Compound; Theory; Remark; one-step activation enthalpy at 298 K [kJ mol⁻¹]; ΔG^‡ for one step at 298 K, 1 bar [kJ mol⁻¹]; ΔG^‡ for one step at 500 K, 1 bar [kJ mol⁻¹]; ΔG^‡ for one step at 700 K, 1 bar [kJ mol⁻¹]
gas-phase reaction PH2(OiPr) → PH + iPrOH; ωB97M-V//PBE0-D3(BJ); "not checked against measurements; the products need a change of spin"; 260.7; 260; 260; 260